## amorphous InGaZnO4 generated with a cooling rate of 270 K/ps, O atom (bonded to 2 Ga and 2 Zn; 3.38 Å from the defect) at an O vacancy (charge +2; the missing O was bonded to 1 In, 1 Ga and 1 Zn; nearest metals Zn at 1.7 Å, In at 2.1 Å, Ga at 2.9 Å, Zn at 3.2 Å and Zn at 3.5 Å)
HSE06 on r2SCAN geometries results
remark: such values missed their lab check; a learned potential made the glass; includes a lasting rearrangement of the glass
oxygen-17 quadrupolar coupling C_Q: -3.80 MHz

## a-HfO2 with a surface OH coverage of 6.7 per nm², full inhibitor layer of (dimethylamino)trimethylsilane (bound by SiMe3(NMe2) + H* → SiC3H9* + C2H7N), 1.19 nm² cell, 2.5 molecules per nm²
r2SCAN+rVV10 results
remark: this method missed its lab check on layers' densities and losses; one patch of a glass that a learned potential made; sensitive to the site
average reaction energy per molecule: -0.93 eV
energy change on re-adsorption of the most loosely bound inhibitor molecule: -0.77 eV

## CHCCC(a) → CHC(a) + C2(a) on the ruthenium (0001) surface
harmonic transition-state theory on RPBE//rev-vdW-DF2 results
log₁₀ of the forward rate constant kf (s⁻¹) at 200 °C: -0.4
log₁₀ of the forward rate constant kf (s⁻¹) at 300 °C: 1.9
log₁₀ of the forward rate constant kf (s⁻¹) at 400 °C: 3.5
log10 of the reverse rate constant in s⁻¹ at 300 °C, per site at unit coverages: 0.2

## orthorhombic antipolar HfO2 (space group No. 61, Pbca) containing barium on 6.25% of its cation sites and charge-balancing oxygen vacancies on 3.12% of its O sites, stress-free, one quasi-random Hf30Ba2O62 cell
LDA results
remark: not checked against measurements
smallest pseudocubic lattice constant: 4.943 Å
intermediate axis length of the pseudocubic unit cell: 5.061 Å
longest edge of the pseudocubic cell: 5.220 Å

## amorphous SiN:H network in which H makes up 20% of the atoms (Si44N62H26 cell), reaction Si-H + NH3 → Si-NH2 + H2 of one molecule with one Si-H bond, at one 1.48 Å bond picked as typical, with the attacked Si bonded to H at 1.48, N at 1.71, N at 1.75 and N at 1.75 Å, and the leaving H to 1 Si
PBE0-D3(BJ) on r2SCAN+rVV10 geometries results
remark: the same calculation in r2SCAN+rVV10 missed its lab check on reaction energies; the glass is a bond-switching model
reaction energy (relative to the gas-phase molecule and pristine glass, by-product in the gas phase, negative if exothermic): -0.41 eV

## MoO2Cl(ads) → MoO2(ads) + Cl(ads) on Si-terminated Mo5Si3(110)
harmonic transition-state theory on rev-vdW-DF2 results
remark: this method missed its lab check on barriers; the saddle is mainly another motion than the bond's breaking
log₁₀ of the forward rate constant kf (s⁻¹) at 200 °C: 6.0
log₁₀ of the forward rate constant kf (s⁻¹) at 300 °C: 7.3
log₁₀ of the forward rate constant kf (s⁻¹) at 400 °C: 8.2
log10 of the reverse rate constant in s⁻¹ at 300 °C, per site at unit coverages: 6.2

## BHF2* → BF2* + H* on Rh(111)
harmonic transition-state theory on rev-vdW-DF2 results
remark: this method missed its lab check on barriers; no saddle, as the path falls straight to the products; a reactant or product has no intact minimum
log10 of the reverse rate constant in s⁻¹ at 300 °C, per site at unit coverages: 5.3

## isolated Cu atom dissolved in a-SiO2 (OH:Si = 1:6), mean over cells' lowest sites
r2SCAN results
remark: not checked against measurements; the glass is a bond-switching model
charge-state transition level (2+/+) referenced to the VBM: 0.52 eV
charge-state transition level (+/−) referenced to the VBM: 4.00 eV